Calculated properties

crystal; case; method; remark; core-level Cu 2p3/2 binding energy (from the Fermi level, calibrated to one measured line) [eV]; core-level Cu 2p3/2 binding-energy shift (relative to the substrate's own line) [eV]
bare (111)-oriented copper surface; "surface Cu atom (bonded to 9 Cu, and to N of the adsorbate; 0.1 Å above the adsorbate-free surface's top heavy atom; one of 3 alike) beside reacted FNO (split into F (on Cu) and NO (on Cu)), coverage 1.14 per nm²"; RPBE ΔSCF on r2SCAN+rVV10 geometries; "its lab check passed, but had no case like this; other products may be lower"; 932.85; 0.04